formula  theory  remark  result
amorphous tungsten-tantalum-boron (55 at.% W, 5 at.% Ta and 40 at.% B)  r²SCAN  a learned potential made the glass; this method failed its lab check  thermal conductivity at 300 K 4.78 W m⁻¹ K⁻¹; k_e (T = 300 K) 4.27 W m⁻¹ K⁻¹; lattice thermal conductivity at 300 K 0.52 W m⁻¹ K⁻¹
non-crystalline antimony-tellurium (15 at.% Sb and 85 at.% Te)  r2SCAN+D3  a learned potential made the glass  energy of formation per atom 0.061 eV per atom
amorphous zirconium-yttrium-titanium (40 at.% Zr, 34 at.% Y and 26 at.% Ti)  r²SCAN  a learned potential made the glass  dens. 5.278 g/cm³; mean coordination 11.957; average bond length 3.254 Å; ΔE_form 0.194 eV per atom
non-crystalline HZO (Hf:Zr = 55:45)  r2SCAN+rVV10  a learned potential made the glass  harmonic c_V at 100 K 0.134 J g⁻¹ K⁻¹; harmonic c_V at 150 K 0.204 J g⁻¹ K⁻¹; harmonic c_V at 200 K 0.260 J g⁻¹ K⁻¹; harmonic c_V at 250 K 0.301 J g⁻¹ K⁻¹; harmonic c_V at 300 K 0.331 J g⁻¹ K⁻¹; harmonic c_V at 400 K 0.369 J g⁻¹ K⁻¹
amorphous Ga26Ge20Se54  r2SCAN+rVV10  a learned potential made the glass  average Born effective charge of Ga 2.48 e; average Born effective charge of Ge 1.96 e; average Born effective charge of Se -1.90 e
non-crystalline Mg/Al-doped SiO2 (11 cation % Mg and 8 cation % Al)  r2SCAN with HSE06's shift  a learned potential made the glass  calculated optical band gap (Tauc) 6.985 eV; n(633 nm) 1.487
amorphous Ni68Si27Ta5  r²SCAN  a learned potential made the glass  Kubo–Greenwood electrical resistivity at 300 K 149 μΩ·cm
non-crystalline Ta-doped ZrO2 (11 cation % Ta)  r2SCAN+rVV10  a learned potential made the glass; this method failed its lab check; its conductivities tend to be low  Allen-Feldman thermal conductivity at 100 K 0.468 W m⁻¹ K⁻¹; Allen-Feldman thermal conductivity at 150 K 0.674 W m⁻¹ K⁻¹; Allen-Feldman thermal conductivity at 200 K 0.823 W m⁻¹ K⁻¹; Allen-Feldman thermal conductivity at 250 K 0.927 W m⁻¹ K⁻¹; Allen-Feldman thermal conductivity at 400 K 1.09 W m⁻¹ K⁻¹; Allen-Feldman thermal conductivity at 500 K 1.14 W m⁻¹ K⁻¹